Computed values

hybrid DFT (HSE06) run on C vacancy near the interface of SiO2 on 4H-SiC(11-20), 0.8 Å into the 4H-SiC from interface 2, at a site bonded to 1 O + 3 Si (remark: one site in one model; one charge is only metastable; the defect moves or rebonds away from this site; includes a wider rearrangement of the stack; this method missed its lab check; includes rebonding) finished: vertical transition level for charge -1 to 0 above the VBM of 4H-SiC = 2.68 eV, lattice relaxation energy following the vertical -1 → 0 transition = 1.12 eV, offset ΔQ of the potential energy minima in the configuration coordinate diagram, 0/-1 = 12.4 amu^½ Å